Simulation summary

RPBE run on Na6AuCuO4 (space group Cmmm), neutral Na vacancy (site 3 of 4), 48-atom cell finished: total spin moment ms of the cell = 0.996 μB, largest local spin magnetic moment μ_spin = 0.120 μB
r2SCAN run on alpha-LiIO₃, neutral vacant I site (Va_I), 30 atoms per supercell finished: total spin moment ms of the cell = 1 μB, largest local spin magnetic moment μ_spin = 0.372 μB
r2SCAN run on yttrium indium nitride YInN₂ (space group Cmmm), C at the N position (C_N) (site 3 of 4), with 6.25% carbon finished: total spin moment ms of the cell = 1 μB, largest local spin magnetic moment μ_spin = 0.267 μB
LDA run on 4H-Ag, Co at a substitutional site (Co_Ag) (site 1 of 2), 1 out of 36 finished: total spin moment ms of the cell = 1.466 μB, largest local spin magnetic moment μ_spin = 1.442 μB
PBE run on ordered Mg₀.₅Zn₀.₅O (space group Cm), Li at the Mg position (Li_Mg), 25% Li-doped, under -2% (10-10) epitaxial strain (remark: doubtful) finished: total spin moment ms of the cell = 0.383 μB, largest local spin magnetic moment μ_spin = 0.079 μB
r2SCAN+D3(BJ) run on In₇P₂As₅ (space group R3m), neutral vacant As site (Va_As) (site 2 of 5), 42 atoms per supercell (remark: doubtful) finished: total spin moment ms of the cell = 0.989 μB
LDA run on AlBN₂ (space group P3m1), Si at the B position (Si_B) (site 1 of 4), with 25% silicon (remark: doubtful) finished: total spin moment ms of the cell = 0.388 μB, largest local spin magnetic moment μ_spin = 0.315 μB
PBE run on Cs2SnBr3I3 (space group Fmm2), Se substituting for Br (site 2 of 2), 1 in 12 finished: total spin moment ms of the cell = 1 μB, largest local spin magnetic moment μ_spin = 0.383 μB
PBE run on InGa3Al2As6 (space group P3m1), Ge substituting for Ga (site 1 of 3), 1 in 12 (remark: doubtful) finished: total spin moment ms of the cell = 0.384 μB, largest local spin magnetic moment μ_spin = 0.038 μB
BLYP run on wurtzite InP (space group P6₃mc), neutral vacant P site (Va_P), 36 atoms per supercell (remark: doubtful) finished: total spin moment ms of the cell = 0.221 μB, largest local spin magnetic moment μ_spin = 0.031 μB
RPBE run on Na₆Cl₅Br (space group P2/m), neutral vacant Na site (Va_Na) (site 3 of 4), 24 atoms per supercell finished: total spin moment ms of the cell = 1 μB, largest local spin magnetic moment μ_spin = 0.157 μB
HSE06 run on titanium vanadium oxide TiVO₄ (space group Cmmm), neutral O interstitial (Oᵢ), 24 atoms per supercell finished: total spin moment ms of the cell = 2 μB, largest local spin magnetic moment μ_spin = 0.735 μB
optB88-vdW run on B1 InN, Si at the N position (Si_N), 1 out of 16 (remark: doubtful: the moment doesn't fit the electron count, so bands are partly filled on this k-mesh) finished: total spin moment ms of the cell = 0.770 μB, largest local spin magnetic moment μ_spin = 0.149 μB
LDA run on strontium magnesium selenide SrMgSe₂ (space group R-3m), neutral Mg interstitial (Mgᵢ), biaxially strained by -1.5% in the (0001) plane ({111} in cubic notation), cell of 28 atoms (remark: doubtful) finished: total spin moment ms of the cell = 0.497 μB, largest local spin magnetic moment μ_spin = 0.045 μB
PBE run on SrTiO3 (space group P4mm), Sc substituting for Ti, 25% Sc (remark: doubtful) finished: total spin moment ms of the cell = 0.004 μB, largest local spin magnetic moment μ_spin = 0.001 μB
PBEsol run on Al₂TaNbN₄O₂ (space group P1), neutral vacant N site (Va_N) (site 1 of 4), 30 atoms per supercell finished: total spin moment ms of the cell = 1 μB, largest local spin magnetic moment μ_spin = 0.129 μB